DFT results

## orthorhombic VW2 in Fmmm
r2SCAN results
unscreened Drude plasma frequency ħω_p: 6.81 eV
smallest principal Drude plasma energy ħω_p: 6.59 eV
energy of the lowest-lying plasmon: 10.71 eV
−ε′/ε″ (633 nm): 0.08
fraction of incident sunlight absorbed by an opaque specimen: 37 %
VLT (10 nm film): 19 %

## TaCu3Po2Se2 in Cmm2
r2SCAN+rVV10 results
NN Cu–Se separation: 2.44 Å
NN Ta–Se separation: 2.45 Å
NN Cu–Po separation: 2.64 Å

## orthorhombic La6Co2Ga in Immm
r2SCAN results
L*: 81
color coordinate a*: 1
CIE b*: 0.00
chroma (C*_ab): 1

## TlRuTeO6 in P312
r2SCAN results
V_zz at the Te nucleus: 4.79 ×10²¹ V/m²
Te-site field-gradient asymmetry parameter: 0.12
V_zz at the O nucleus: 8.56 ×10²¹ V/m²
O-site field-gradient asymmetry parameter: 0.94
magnitude of e²qQ/h at the O site: 5.30 MHz
highest NQR transition frequency for O: 1.41 MHz